Computed values

| compound | symmetry | case | method | remark | result |
|---|---|---|---|---|---|
| La3AgSnS7 | P63 | electrons | HSE06 with spin–orbit coupling | - | highest power factor over relaxation time (300 K) 13 ×10¹⁰ W/(m K² s); highest power factor over relaxation time (600 K) 25 ×10¹⁰ W/(m K² s); highest power factor over relaxation time (900 K) 29 ×10¹⁰ W/(m K² s) |
| NH₄La(SO₄)₂ (lanthanum ammonium sulfate) | P2₁/m | valence-band holes | HSE06 with spin–orbit coupling | The holes are so heavy that they may hop rather than move in bands, which the calculation assumes | highest power factor over relaxation time (300 K) 7.9 ×10¹⁰ W/(m K² s) |
| RhAgGeS₄ | Imma | valence-band holes | HSE06 with spin–orbit coupling | - | highest power factor over relaxation time (300 K) 16 ×10¹⁰ W/(m K² s); highest power factor over relaxation time (600 K) 44 ×10¹⁰ W/(m K² s); highest power factor over relaxation time (900 K) 61 ×10¹⁰ W/(m K² s) |
| sulvanite-type Cu3VTe4 | P-43m | electrons | HSE06 with spin–orbit coupling | - | highest power factor over relaxation time (300 K) 16 ×10¹⁰ W/(m K² s); highest power factor over relaxation time (600 K) 35 ×10¹⁰ W/(m K² s); highest power factor over relaxation time (900 K) 47 ×10¹⁰ W/(m K² s) |
| SrBr₂ (strontium dibromide) | Pnma | electrons in the conduction band | r²SCAN with spin–orbit coupling | - | highest power factor over relaxation time (300 K) 12 ×10¹⁰ W/(m K² s); highest power factor over relaxation time (600 K) 28 ×10¹⁰ W/(m K² s); highest power factor over relaxation time (900 K) 40 ×10¹⁰ W/(m K² s) |
| Pt₄Ti₃Sb₄ | I4̄2m | electrons in the conduction band | HSE06 with spin–orbit coupling | - | highest power factor over relaxation time (300 K) 11 ×10¹⁰ W/(m K² s); highest power factor over relaxation time (600 K) 31 ×10¹⁰ W/(m K² s); highest power factor over relaxation time (900 K) 43 ×10¹⁰ W/(m K² s) |
| NiZr₂As₂ | P6₃/mmc | electrons in the conduction band | r²SCAN with spin–orbit coupling | The undoped crystal's own electrons and holes change the coefficient by 10 μV/K or more up to 10²¹ per cm³ at 300 K, up to 10²¹ at 600 K and up to 10²¹ at 900 K, and the second set's often at heavier doping and lower temperature too. Those values hang on the overlap, and on giving electrons and holes the same relaxation time. r2SCAN can close a real gap. HSE06 gives these bands no gap | highest power factor over relaxation time (300 K) 6.5 ×10¹⁰ W/(m K² s) |
| BiSb₃Te₆ | R3m | electrons in the conduction band | r²SCAN with spin–orbit coupling | The undoped crystal's own electrons and holes change the coefficient by 10 μV/K or more up to 10¹⁹ per cm³ at 300 K, up to 10¹⁹ at 600 K and up to 10²⁰ at 900 K, and the second set's often at heavier doping and lower temperature too. Those values, of which some even have their sign reversed, hang on the gap, and on giving electrons and holes the same relaxation time. r2SCAN usually makes a gap too narrow. HSE06 gives these bands a gap of 0.13 eV | highest power factor over relaxation time (with a coefficient of at least 100 microvolt per K, 300 K) 3.6 ×10¹⁰ W/(m K² s); highest power factor over relaxation time (with a coefficient of at least 100 microvolt per K, 600 K) 8.0 ×10¹⁰ W/(m K² s) |
| Mg2TiO4 | P4122 | electrons | r²SCAN with spin–orbit coupling | The electrons are so heavy that they may hop rather than move in bands, which the calculation assumes | highest power factor over relaxation time (900 K) 15 ×10¹⁰ W/(m K² s) |
| CuGa3As2Se2 | P-4m2 | holes | r²SCAN with spin–orbit coupling | The undoped crystal's own electrons and holes change the coefficient by 10 μV/K or more up to 10¹⁹ per cm³ at 600 K and up to 10²⁰ at 900 K, and the second set's often at heavier doping and lower temperature too. Those values, of which some even have their sign reversed, hang on the gap, and on giving electrons and holes the same relaxation time. r2SCAN usually makes a gap too narrow. HSE06 gives these bands a gap of 0.91 eV | highest power factor over relaxation time (with a coefficient of at least 100 microvolt per K, 300 K) 11 ×10¹⁰ W/(m K² s) |
| Sn₂Ba₃ | P4₃2₁2 | electrons in the conduction band | r²SCAN with spin–orbit coupling | The undoped crystal's own electrons and holes change the coefficient by 10 μV/K or more up to 10¹⁹ per cm³ at 600 K and up to 10²⁰ at 900 K, and the second set's often at heavier doping and lower temperature too. Those values hang on the gap, and on giving electrons and holes the same relaxation time. r2SCAN usually makes a gap too narrow. HSE06 gives these bands a gap of 0.71 eV | highest power factor over relaxation time (300 K) 8.9 ×10¹⁰ W/(m K² s); highest power factor over relaxation time (600 K) 13 ×10¹⁰ W/(m K² s); highest power factor over relaxation time (900 K) 16 ×10¹⁰ W/(m K² s) |
| SiTe₂ (silicon ditelluride) | P2₁/c | valence-band holes | HSE06 with spin–orbit coupling | - | highest power factor over relaxation time (300 K) 8.7 ×10¹⁰ W/(m K² s); highest power factor over relaxation time (600 K) 22 ×10¹⁰ W/(m K² s) |